ωB97X-D3(BJ) gives gaseous W(PF3)4⁺ (doublet, cation of: tetrakis(trifluorophosphine)tungsten) a Hirshfeld charge on the W atom of 0.20 e, a least positive Hirshfeld charge on one trifluorophosphine ligand of 0.19 e, a most positive Hirshfeld charge on one trifluorophosphine ligand of 0.21 e, a Hirshfeld spin population on the W atom of 0.73, a lowest Hirshfeld spin population on one trifluorophosphine ligand of 0.02 and a highest Hirshfeld spin population on one trifluorophosphine ligand of 0.11.